| Crystal | Space group | System | Method | Remark | Result |
|---|---|---|---|---|---|
| ordered Sn₂HgSe₁.₅Te₁.₅ | Pm | - | hybrid DFT (HSE06) | - | average distance from Se to its 4 nearest neighbors 2.874 Å |
| Ti3Se4 | P63/m | - | DFT (r2SCAN) | - | a-axis lattice constant 9.891 Å; lattice parameter c 3.581 Å |
| Ti8C2N | C2/m | (001) surface, 13.4 Å film | DFT (r2SCAN) | - | work function 4.42 eV |
| PdSi₂P₃ | Imm2 | neutral phosphorus vacancy defect (next to 1 Pd and 3 Si), 30-atom cell, μi = μi(pure element) | N12 | doubtful: it includes the strain energy of another functional's geometry | formation energy 3.36 eV |
| Al₃PAsSb | P1 | germanium at the aluminum position (site 6 of 6), on 1 of 24 sublattice sites | hybrid DFT (HSE06) | - | computed largest Eg near the Fermi energy 1.285 eV; computed HOMO-LUMO gap 0.000 eV |
| CaCo₂P₂ | - | thin film exposing the (100) face, about 8 Å thick, orientation given in the ordered crystal's axes, with strontium in place of the outermost calcium | hybrid DFT (HSE06) | - | computed Eg 0.00 eV |
| Ga₃NP₂ | I4̄m2 | - | PBEsol+D3(BJ) | - | volume 16.4 Å^3/atom |
| HfZrSn2S8 | P2/m | - | HSE06+D3(BJ) | - | median photon energy of the optical transitions 5.987 eV |